Simulation summary

orthorhombic NbAgIn (Cmcm) was studied in DFT (LDA), where its average DOS within approximately ±0.4 eV of the Fermi level equals 0.948 states/eV per atom.

K8BC7 (C222) (close pair) was studied in WC, where its net magnetic moment of the simulation cell (spin only) equals 2 Bohr magnetons and its maximum local spin moment equals 0.850 Bohr magnetons.

trigonal CoRu5Ni6Cu3 (P31m) was studied in hybrid DFT (HSE06) (remark: doubtful), where its mean atomic volume equals 13 Å3/atom.

The (11-20) surface of ZrHgS2 (R-3m) (7.2 Å film) was studied in SG4, where its conduction band minimum below the vacuum level equals 4.4 eV.

Mo2C (P-31m) was studied in AM05, where its average DOS within approximately ±0.4 eV of the Fermi level equals 0.653 states/eV per atom.

rhombohedral K4CdBi2(11-20) (R-3m) (6.1 Å film) was studied in hybrid DFT (HSE06), where its E_vac − E_VBM equals 2.8 eV.

Within DFT (r2SCAN), monoclinic SrMgCdSbBi (Cm) is found to have a formation energy referenced to the P3m1 phases of SrMg2SbBi and SrCd2SbBi of -3.705 meV per atom.

LaZnSi (P63/mmc) was studied in AM05, where its average DOS within approximately ±0.4 eV of the Fermi level equals 0.626 states/eV per atom.